At the HSE06 level, PbFe2O4 in P1, No. 1 shows a calculated smallest direct gap of 4.18 eV, a density of 5.33 g cm⁻³ and an energy above the lowest-energy combination of other phases of 28 meV per atom. At the r2SCAN level, ScZrTa3C5 in I4mm, No. 107 shows a net spin moment of 0.00 μB/atom. At the r2SCAN level, Mg2Fe2O5 in P-3m1, No. 164 shows a magnetization allowing for noncollinear spins of 0.00 T and a net moment per magnetic atom from an unconstrained noncollinear calculation of 0.00 Bohr magnetons. According to r2SCAN+U, KCuO2 in Fd-3m has a net spin moment of 0.50 μB/atom. At the r2SCAN+rVV10 level, alpha-magnesium bismuthide in P-3m1, No. 164 shows a density of 5.91 g cm⁻³, an energy above the lowest-energy combination of other phases of -75 meV per atom and an atomisation energy per atom of 2.42 eV atom⁻¹. Measurements on it find a density of 5.945 g/cm³ (298 K). According to the learned potential PET-MAD, at its own relaxed structure and not DFT's, ScIn2O2 in P-3m1, No. 164 has an equilibrium volume predicted by a machine-learned interatomic potential of 17.37 A^3/atom, a formation energy ΔEf with structures relaxed and evaluated by a machine-learned interatomic potential of -2.177 eV atom⁻¹ and a ΔE_MLIP vs. competing phases (all phases MLIP-relaxed) of 71 meV per atom. At the r2SCAN level, In2Ge in P-3, No. 147 shows a net spin moment of 0.00 μB/atom. According to PBEsol, the (0001) surface of Ti2Mn3Al in P63/mmc (no spin) has an E_surf of 2.74 J/m2. At the r2SCAN level, the AgAu2AsS4(211) surface in I-42m, No. 121 (remark: perhaps lowered by a distortion) shows an E_surf of 0.08 J/m2. At the r2SCAN level, SrY2BiSe6 in P63/mcm, No. 193 shows a formation enthalpy of -1.58 eV atom⁻¹. At the r2SCAN+rVV10 level, ZnAl2TaS6 in P1 shows a highest magnetic moment on any atom of 0.10 Bohr magnetons, a saturation magnetisation μ_0M_s of 0.00 T, a spin polarization ratio at the Fermi energy (absolute value) of 47 % and an energetic preference for ferromagnetism over the lowest-lying alternative ordering of 6 meV per magnetic atom. At the a test of r2SCAN's magnetic order (no splitting calculated) level, Sc3MoN4 in P2/c, No. 13 (remark: not an altermagnet) shows a HSE06-calculated average altermagnetic (AM) splitting of opposite-spin bands of 0.000 eV.